CsRb2Br3 in P-3m1 by DFT-PBEsol → E_f -1.87 eV atom⁻¹
Sn2As2STe4 in P-3m1 by r2SCAN+rVV10 (remark: without LO-TO splitting) → highest phonon wavenumber at q = 0 (without LO–TO splitting) 208 cm^-1
CaCuRuGe2 in I-4m2 by GAM → V/N 18.2 Å3/atom
Al2CTe in I-42d by DFT-PBEsol → V/N 18.5 Å3/atom
KAlGeO4 in I-4, with the lattice vectors of KAlSiO4 by PBEsol+D3(BJ) → theoretical E_g (direct) 4.258 eV
Sr2IrCd in Cm, +2.25% biaxial strain in the (001) plane by MACE-MPA-0 (machine-learned potential) → lowest zone-center optical phonon frequency (negative if imaginary) 69.07 cm^-1
MgTi2Sn in P4/mmm by WC → V/N 18.4 Å3/atom
ZrTiS4Br4 in C2 by HSE06+D3(BJ) → theoretical band gap 2.04 eV